Simulation summary

When an O atom (neighbours Zn at 1.86 Å (which has 4 O), In at 2.17 Å (6 O), Ga at 2.21 Å (5 O), In at 2.21 Å (5 O); 2.59 Å from the defect) at an O vacancy (charge +1; the missing O was bonded to 2 In and 2 Zn; nearest metals In at 1.8 Å, In at 2.1 Å, Zn at 2.2 Å, Zn at 2.3 Å and Ga at 3.4 Å) in low-density a-InGaZnO4 model with ρ = 5.24 g·cm⁻³ is calculated with HSE06 on r²SCAN geometries (remark: not checked against measurements; a learned potential made the glass; this form is never the stable one in HSE06), the contact hyperfine parameter for O-17 is -36.4 MHz, the principal ¹⁷O HFCC (smallest in magnitude) is -27.7 MHz, the principal value of A(¹⁷O) with the second-largest magnitude is -28.4 MHz and the largest-magnitude principal component of the oxygen-17 hyperfine interaction is -53.0 MHz.